First-principles data

La2Ir4InGa3 (P-4m2) by HSE12s => DOS within ~0.4 eV of EF 0.368 states/eV per atom, polycrystalline shear modulus in the Voigt-Reuss-Hill approximation 39.34 GPa, Young's modulus (Voigt–Reuss–Hill average) 108.0 GPa, single-crystal elastic constant C11 200.0 GPa, single-crystal elastic constant C12 98.92 GPa, single-crystal elastic constant C13 116.0 GPa
Pd-Cu compound PdCu7 (Fm-3m) by DFT-HSE06 => DOS within ~0.4 eV of EF 0.181 states/eV per atom
CaHf4S8 (calcium hafnium sulfide) (R-3m), neutral Hf vacancy (V_Hf) (site 1 of 2), supercell of 26 atoms by DFT-r2SCAN (remark: doubtful) => DOS within ~0.4 eV of EF 0.327 states/eV per atom
TiWSi4 (C2/m) by DFT-PBEsol => cell volume per atom 14 Å³ per atom
BaSrTiS4 (barium strontium titanium sulfide) (I4mm) by M05 => theoretical E_gap 1.4 eV
Mg-Rh-Au-Ag compound Mg4RhAu2Ag (R-3m), (11-20) face, slab thickness = 6.8 Å by DFT-r2SCAN => γ_surf 1.1 J m⁻²
PtNiCuAl3 (P3m1), neutral Al vacancy (next to 6 Al, 3 Cu, 2 Ni and 3 Pt), 36-atom cell by DFT-r2SCAN => DOS within ~0.4 eV of EF 0.241 states/eV per atom
Sr-Pd-Au compound SrPd3Au2 (P6/mmm), neutral Pd self-interstitial (Pd_i), supercell of 36 atoms by DFT-r2SCAN => DOS within ~0.4 eV of EF 0.541 states/eV per atom
Ti2TaNbAl10Hg2 (P4mm), middle dopant–dopant configuration by DFT-HSE06 => DOS within ~0.4 eV of EF 0.397 states/eV per atom
Mo2VSe5Te (Cm), sheet, 1 layer by DFT-r2SCAN (remark: doubtful) => ionization energy 5.6 eV
LaTl5S4 (lanthanum thallium sulfide) (P-1), neutral O interstitial (O_i), vs. pure elements, 30 atoms/cell by r2SCAN+rVV10 => formation enthalpy -0.6 eV
In5P2Sb3 (Cm), Pb at the In position (Pb_In) (site 3 of 5), 1/15 substitution by DFT-r2SCAN (remark: doubtful) => total magnetization of the cell 0.285 Bohr magnetons, highest spin moment of any atom 0.048 Bohr magnetons
YZr5N6 (yttrium zirconium nitride) (C2/m) by DFT (LDA) => DOS within ~0.4 eV of EF 0.292 states/eV per atom
BaO3 (Aea2), P substituting for O (5-fold site), 16.7% P by DFT-r2SCAN => total magnetization of the cell 1 Bohr magnetons, highest spin moment of any atom 0.120 Bohr magnetons
Ba2UCuO6 (I4/m), S substituting for O (4-fold site), 1 in 18 by PBEsol+U => highest spin moment of any atom 0.605 Bohr magnetons
Sc-Pd-In compound Sc4PdIn3 (P4/mmm), W at the Sc position (W_Sc) (12-fold site), 12.5% W substitution by DFT-PBEsol => DOS within ~0.4 eV of EF 0.824 states/eV per atom
Y2PdAu3Ga4 (P-4m2) by HISS => DOS within ~0.4 eV of EF 0.365 states/eV per atom
Y-Sc-In-Al compound YScInAl (F-43m), (110) face, slab thickness = 5.0 Å by DFT-PBEsol => work function 3.4 eV
W2Mo2SSe7 (P3m1), neutral Se vacancy (site 1 of 7), 36-atom cell by PBE0@PBE => theoretical largest gap near EF 1.725 eV, theoretical E_gap (HOMO-LUMO) 1.725 eV
PuB2C (R-3m) by PET-OMat-S (machine-learned potential) => cell volume per atom 11 Å³ per atom
Ga6As5Sb (Pm), neutral Ga vacancy (V_Ga) (site 6 of 6), supercell of 48 atoms by DFT-HSE06 => theoretical largest gap near EF 0.752 eV, theoretical E_gap (HOMO-LUMO) 0.000 eV
BeP2 (P41212), (001) surface, 17.0 Å film by HSEsol => theoretical E_gap 2.0 eV
Cd5PbS6 (C2/m) by DFT-r2SCAN => ΔEf -0.7 eV per atom
HgZn2SeTe2 (P3m1), neutral Hg vacancy (V_Hg) (next to 4 Te), vs. pure elements, 36 atoms/cell by vdW-DF-cx (remark: doubtful: it includes the strain energy of another functional's geometry) => formation enthalpy 1.2 eV